- amorphous SiO$_2$ surface with a free OH density of 1.4 nm⁻², one impact of a neutral 5 eV F atom, incident along the normal, aimed at a point 0.1 Å from the highest Si atom, on a line that passes 1.28 Å from O at the top and 1.96 Å from H 0.1 Å above the top, slab at 0 K: r2SCAN molecular dynamics (remark: one trajectory, not a mean; a learned potential made the glass) largest depth attained by F along the inward normal from the uppermost host atom (negative above it) 0.84 Å, projectile–H distance of closest approach 1.89 Å, projectile–O distance of closest approach 1.65 Å, projectile–Si distance of closest approach 1.43 Å
- (100)-oriented Si slab with a 2×1 reconstruction and every dimer atom singly terminated by Br, one impact of a neutral 5 eV F atom, incident along the normal, on a line that passes 0.93 Å from Br 2.1 Å above the top and 0.70 Å from Si at the top, slab at 0 K: r2SCAN molecular dynamics (remark: one trajectory, not a mean) largest depth attained by F along the inward normal from the uppermost host atom (negative above it) -2.84 Å, projectile–Br distance of closest approach 1.52 Å, projectile–Si distance of closest approach 2.97 Å, maximum Si recoil energy in the slab 0.08 eV, maximum Br recoil energy in the slab 1.73 eV